Computed values

The (100) face of In2AlSb3 (space group Pmmn) (thickness t = 5.0 Å) was studied in DFT-HSE06 (remark: doubtful: it includes the strain energy of another functional's geometry), where its surface energy σ equals 0.26 J/m².
Within PET-MAD-S 1.6 (machine-learned potential), a Zr-for-Ti substitution in MoSi2-type Ti2Pd (1 in every 18 substituted) is found to have a substitution energy of 0.18 eV.
A Sb-for-W substitution in Ta2WMoS8 (space group P-6m2) (1 in every 4 substituted) was studied in HSE06+D3(BJ) (remark: doubtful: the cells may differ in a second way, such as a distortion that only some of them made, so their differences needn't come from the stated change), where its DOS near EF (about ±0.4 eV) equals 0.279 states/eV per atom.
A Cl-for-B substitution in Ta3B2 (space group P4/mbm) (1 in every 12 substituted) was studied in vdW-DF3-opt1, where its DOS near EF (about ±0.4 eV) equals 0.268 states/eV per atom.
NaRhS2 (space group P-3m1) was studied in DFT-r2SCAN, where its C44 equals 32.41 GPa, its VRH Poisson's ratio equals 0.268, its speed of sound (longitudinal, polycrystalline) equals 5.424 km s⁻¹, its polycrystalline shear wave velocity equals 3.053 km s⁻¹ and its Debye temperature ΘD from the average sound velocity equals 387.5 K.
Within OFR2, a Ge-for-Si substitution (6-fold site) in Fe3Al2Si3 (space group P-1) (1 in every 12 substituted) (remark: doubtful: it includes the strain energy of another functional's geometry) is found to have a substitution energy of 0.55 eV.
Hf2RePt (space group Cmmm) was studied in BEEF-vdW, where its DOS near EF (about ±0.4 eV) equals 0.523 states/eV per atom.
Within N12-SX, the (001) face of SrLa2SnO6 (space group P21/c) (thickness t = 12.0 Å) is found to have an electron affinity (EA) of 2.28 eV.